crystal & space group & case & method & ionization energy [eV] & experiment \\
\hline
ordered Hf0.75Ti0.25Se2 & - & two-dimensional crystal & PBE & 5.4 & - \\
magnesium oxide (001) surface & #225 & 4.2 Å film & PBE+D3 & 5.1 & MgO (Fm-3m): ionisation energy = 6.7 eV (MIES) \\
ordered Ga0.5Al1.5S3 (010) surface & #8 & 7.2 Å film & PBEsol & 5.9 & - \\
TiWO5 & Pmn21 & (100) surface, 9.5 Å film & revPBE & 6.2 & - \\